DFT results

crystal & method & remark & result & measured \\
\hline
GaAs(110) (F-43m)/InGaP2(112) (P-4m2) [zincblende (110)] interface, fit 2 & r2SCAN+rVV10 with HSE06 band edges & not checked against measurements & valence-band edge of GaAs above that of InGaP2 0.42 eV; conduction-band edge of GaAs above that of InGaP2 -0.06 eV & the interface of GaAs with In0.5Ga0.5P: conduction band offset = 0.19 eV (In0.5Ga0.5P's edge is the higher); the interface of In0.5Ga0.5P with GaAs: valence band offset = 0.24 eV (in size, capacitance profiling) \\
CuSbS2(100) (Pnma)/RbDyO2(10-14) (R-3m) interface & r2SCAN+rVV10 with HSE06 band edges & 4f levels left out & valence-band edge of CuSbS2 above that of RbDyO2 1.45 eV; conduction-band edge of CuSbS2 above that of RbDyO2 -1.95 eV & - \\
CuAlS2(110) (I-42d)/InAs(110) (F-43m) interface & r2SCAN+rVV10 with HSE06 band edges & - & valence-band edge of CuAlS2 above that of InAs -0.60 eV; conduction-band edge of CuAlS2 above that of InAs 2.25 eV & - \\
InSe(0001) (R3m)/YF3(101) (Pnma) interface & r2SCAN+rVV10 with HSE06 band edges & - & valence-band edge of InSe above that of YF3 4.92 eV; conduction-band edge of InSe above that of YF3 -4.27 eV & - \\
P4/nmm LaOF(001) on P42/nmc HfO2(001) & r2SCAN+rVV10 with HSE06 band edges & - & valence-band edge of LaOF above that of HfO2 0.69 eV; conduction-band edge of LaOF above that of HfO2 0.77 eV & - \\
I-42d CuInSe2(101) on I-42d AgInS2(101) & r2SCAN+rVV10 & not checked against measurements & valence-band edge of CuInSe2 above that of AgInS2 0.74 eV; conduction-band edge of CuInSe2 above that of AgInS2 -0.04 eV & - \\
BN(100) (F-43m)/SrGeO3(11-1) (C2/c) interface & r2SCAN+rVV10 with HSE06 band edges & - & valence-band edge of BN above that of SrGeO3 2.64 eV; conduction-band edge of BN above that of SrGeO3 3.17 eV & - \\
NdOBr(001) (P4/nmm)/Ba3V2O8(0001) (R-3m) interface & r2SCAN+rVV10 with HSE06 band edges & 4f levels left out & valence-band edge of NdOBr above that of Ba3V2O8 -2.13 eV; conduction-band edge of NdOBr above that of Ba3V2O8 -1.98 eV & - \\